compound & system & functional & remark & result \\
\hline
one H atom filling a single Al vacancy 2.1 Å beneath the Al/Ru-terminated (110) facet of RuAl & H at the vacancy edge, cost of creating the vacancy included & RPBE on rescaled rev-vdW-DF2 geometries & the same calculation in rev-vdW-DF2 missed its lab check on pure metals; metastable, as a structure with a displaced host atom lies over 1 eV lower & E$_{sub}$(H_Al), references ½ H$_2$ gas and solid Al 3.62 eV; energy of segregation from the corresponding site 4.2 Å deep to this site (negative if favorable) -0.28 eV \\
reaction Ru(acac)2(CO)2* → Ru(acac)2(CO)* + CO* on Ru/Si-terminated CsCl-type RuSi(110) & acac: acetylacetonate & harmonic transition-state theory on optB88-vdW//rev-vdW-DF2 & the same calculation in rev-vdW-DF2 missed its lab check on barriers & log10 of the forward rate coefficient in s⁻¹ at 200 °C 9.9; log10 of the forward rate coefficient in s⁻¹ at 300 °C 10.6; log10 of the forward rate coefficient in s⁻¹ at 400 °C 11.1 \\